amorphous In-Ga-Zn oxide (In:Ga:Zn = 10:1:1), O atom (bonded to 3 In at 2.08 to 2.27 Å), defect-free, quenched sample 1 / HSE06 on r2SCAN geometries (remark: such values missed their lab check; a learned potential made the glass) / NQCC C_Q for ¹⁷O: -3.05 MHz
amorphous In-Ga-Zn oxide (In:Ga:Zn = 4:1:1), O atom (bonded to 2 In, 1 Ga and 1 Zn; 3.68 Å from the defect) at an O vacancy holding one H (charge -1; as H on metal; the missing O was bonded to 3 In and 1 Ga; nearest metals In at 1.6 Å, In at 1.7 Å, In at 2.5 Å, In at 3.3 Å and In at 3.4 Å) / r2SCAN (remark: such values missed their lab check; a learned potential made the glass; it may ionize in a larger cell; metals trap two of the electrons, and in HSE06 such forms are almost never as stable as charge +1) / NQCC C_Q for ¹⁷O: 4.55 MHz / asymmetry ηQ of the quadrupole coupling tensor: 0.78
a-InGaZnO4 (cooling rate 270 K/ps), O atom (bonded to 2 Ga and 1 Zn; 3.22 Å from the defect) at an O vacancy (charge 0; the missing O was bonded to 1 In and 2 Zn; nearest metals Zn at 1.7 Å, Zn at 1.7 Å, In at 2.5 Å, Ga at 3.6 Å and Zn at 3.6 Å) / r2SCAN (remark: such values missed their lab check; a learned potential made the glass) / NQCC C_Q for ¹⁷O: 5.00 MHz / asymmetry ηQ of the quadrupole coupling tensor: 0.33
amorphous indium-gallium oxide (1:1 In:Ga), O atom (bonded to 2 In and 1 Ga; 2.33 Å from the defect) at an O vacancy (charge +2; the missing O was bonded to 3 In and 1 Ga; nearest metals Ga at 2.0 Å, In at 2.3 Å, In at 2.5 Å, In at 2.7 Å and In at 3.3 Å) / LAK on r2SCAN geometries (remark: such values missed their lab check; a learned potential made the glass) / NQCC C_Q for ¹⁷O: 6.14 MHz
amorphous gallium-zinc oxide (1:2 Ga:Zn), O atom (bonded to 1 Ga and 2 Zn; 3.24 Å from the defect) at interstitial H (charge -1; as H on metal; nearest metals Zn at 1.6 Å, Zn at 1.8 Å, Zn at 2.8 Å, Zn at 3.2 Å and Ga at 3.3 Å) / HSE06 on r2SCAN geometries (remark: such values missed their lab check; a learned potential made the glass; usually not the lowest form at this charge; includes a lasting rearrangement of the glass) / NQCC C_Q for ¹⁷O: 4.47 MHz
amorphous In-Ga-Zn oxide (In:Ga:Zn = 5:1:3), O atom (bonded to 2 In and 2 Zn; 2.90 Å from the defect) at interstitial H (charge -1; as a hydroxyl; nearest metals Zn at 2.4 Å, In at 2.6 Å, Zn at 2.6 Å, In at 2.7 Å and Zn at 2.9 Å) / r2SCAN (remark: such values missed their lab check; a learned potential made the glass; it may ionize in a larger cell; metals trap two of the electrons, and in HSE06 such forms are almost never as stable as charge +1; includes a lasting rearrangement of the glass) / NQCC C_Q for ¹⁷O: -2.04 MHz / asymmetry ηQ of the quadrupole coupling tensor: 0.78
amorphous oxide with a metal composition of In:Ga:Zn = 4:2:3, O atom (bonded to 2 In and 1 Zn; 2.77 Å from the defect) at an O vacancy holding one H (charge -1; as H on metal; the missing O was bonded to 2 In and 2 Zn; nearest metals Zn at 1.8 Å, Zn at 1.9 Å, In at 2.1 Å, In at 2.5 Å and Zn at 3.6 Å) / r2SCAN (remark: such values missed their lab check; a learned potential made the glass; it may ionize in a larger cell; metals trap two of the electrons, and in HSE06 such forms are almost never as stable as charge +1; the sign means little, as η is near 1) / NQCC C_Q for ¹⁷O: -5.66 MHz / asymmetry ηQ of the quadrupole coupling tensor: 0.98
amorphous indium-zinc oxide (2:1 In:Zn), O atom (bonded to 2 In and 1 Zn at 1.90 to 2.12 Å), defect-free, quenched sample 2 / HSE06 on r2SCAN geometries (remark: such values missed their lab check; a learned potential made the glass) / NQCC C_Q for ¹⁷O: 2.84 MHz
amorphous In-Zn oxide (In:Zn = 1:5), O atom (bonded to 4 Zn at 1.91 to 1.99 Å), defect-free, quenched sample 1 / HSE06 on r2SCAN geometries (remark: such values missed their lab check; a learned potential made the glass; the sign means little, as η is near 1) / NQCC C_Q for ¹⁷O: -1.41 MHz
amorphous indium-gallium oxide (1:5 In:Ga), O atom (bonded to 3 Ga at 1.89 to 2.02 Å), defect-free, quenched sample 2 / HSE06 on r2SCAN geometries (remark: such values missed their lab check; a learned potential made the glass) / NQCC C_Q for ¹⁷O: 6.37 MHz
amorphous indium-gallium oxide (3:1 In:Ga), O atom (bonded to 3 In and 1 Ga at 2.09 to 2.38 Å), defect-free, quenched sample 4 / HSE06 on r2SCAN geometries (remark: such values missed their lab check; a learned potential made the glass; the sign means little, as η is near 1) / NQCC C_Q for ¹⁷O: 2.51 MHz
amorphous oxide with a metal composition of In:Ga:Zn = 1:1:4, O atom (bonded to 4 Zn at 1.92 to 2.03 Å), defect-free, quenched sample 1 / LAK on r2SCAN geometries (remark: such values missed their lab check; a learned potential made the glass) / NQCC C_Q for ¹⁷O: -2.08 MHz
amorphous oxide with a metal composition of In:Ga:Zn = 2:3:1, O atom (bonded to 1 In and 2 Ga; 3.07 Å from the defect) at an O vacancy holding one H (charge -1; as H on metal; the missing O was bonded to 1 In, 2 Ga and 1 Zn; nearest metals Zn at 1.5 Å, Ga at 1.8 Å, Ga at 2.1 Å, Zn at 2.6 Å and In at 3.6 Å) / r2SCAN (remark: such values missed their lab check; a learned potential made the glass; metals trap two of the electrons, and in HSE06 such forms are almost never as stable as charge +1) / NQCC C_Q for ¹⁷O: 5.33 MHz / asymmetry ηQ of the quadrupole coupling tensor: 0.82
amorphous oxide with a metal composition of In:Ga:Zn = 3:1:2, O atom (bonded to 4 In; 3.14 Å from the defect) at an O vacancy holding one H (charge +1; as H on metal; the missing O was bonded to 3 In and 1 Zn; nearest metals Zn at 2.0 Å, In at 2.2 Å, In at 2.5 Å, In at 2.5 Å and In at 3.6 Å) / HSE06 on r2SCAN geometries (remark: such values missed their lab check; a learned potential made the glass) / NQCC C_Q for ¹⁷O: 2.63 MHz
amorphous oxide with a metal composition of In:Ga:Zn = 2:1:2, O atom (bonded to 1 In, 1 Ga and 2 Zn; 3.98 Å from the defect) at interstitial H (charge -1; as H on metal; nearest metals In at 1.8 Å, In at 2.0 Å, In at 3.0 Å, Ga at 3.0 Å and Zn at 3.2 Å) / LAK on r2SCAN geometries (remark: such values missed their lab check; a learned potential made the glass; usually not the lowest form at this charge) / NQCC C_Q for ¹⁷O: 3.26 MHz
amorphous In-Ga-Zn oxide (In:Ga:Zn = 1:3:6), O atom (bonded to 3 Zn at 1.85 to 1.94 Å), defect-free, quenched sample 3 / HSE06 on r2SCAN geometries (remark: such values missed their lab check; a learned potential made the glass) / NQCC C_Q for ¹⁷O: 4.90 MHz